DFT results

formula, system, method, remark, ΔrG(25 °C) [kJ/mol]
formation of GeH2(OH)2 and SiH4 from H2O and GeH2(OH)(SiH3) in aqueous solution, "in pure water, 1 M undissociated molecules, continuum solvation only", PBE0-D3(BJ)/SMD//B3LYP-D4, checked against only a few measurements, -22.3